Simulation summary

gaseous IrO2H, name: hydridodioxoiridium by binary-encounter-Bethe (BEB) theory on Hartree-Fock orbitals with an ωB97M-V threshold (remark: not checked against measurements; Hartree-Fock's electronic state may differ from DFT's) → total electron ionization cross section at 12 eV 0.0646 Å², total electron ionization cross section at 15 eV 0.447 Å², total electron ionization cross section at 20 eV 1.74 Å², total electron ionization cross section at 30 eV 4.11 Å², total electron ionization cross section at 50 eV 6.32 Å², total electron ionization cross section at 70 eV 7.05 Å²
gaseous Cu(OH)2, name: dihydroxocopper by binary-encounter-Bethe (BEB) theory on Hartree-Fock orbitals with an ωB97M-V threshold (remark: not checked against measurements; its ionization threshold is unsure; Hartree-Fock's electronic state may differ from DFT's) → total electron ionization cross section at 12 eV 0.0952 Å², total electron ionization cross section at 15 eV 0.561 Å², total electron ionization cross section at 20 eV 1.66 Å², total electron ionization cross section at 30 eV 3.56 Å², total electron ionization cross section at 50 eV 5.47 Å², total electron ionization cross section at 70 eV 6.20 Å²
gaseous SnCl3(OAc), name: (acetato)trichlorotin by binary-encounter-Bethe (BEB) theory on Hartree-Fock orbitals with an ωB97M-V threshold (remark: not checked against measurements) → total electron ionization cross section at 12 eV 0.112 Å², total electron ionization cross section at 15 eV 1.55 Å², total electron ionization cross section at 20 eV 5.48 Å², total electron ionization cross section at 30 eV 11.5 Å², total electron ionization cross section at 50 eV 16.8 Å², total electron ionization cross section at 70 eV 18.1 Å²
gaseous CoClBr2, name: dibromochlorocobalt by binary-encounter-Bethe (BEB) theory on Hartree-Fock orbitals with an ωB97M-V threshold (remark: not checked against measurements; Hartree-Fock's electronic state may differ from DFT's) → total electron ionization cross section at 12 eV 0.126 Å², total electron ionization cross section at 15 eV 1.78 Å², total electron ionization cross section at 20 eV 5.11 Å², total electron ionization cross section at 30 eV 9.15 Å², total electron ionization cross section at 50 eV 12.3 Å², total electron ionization cross section at 70 eV 12.8 Å²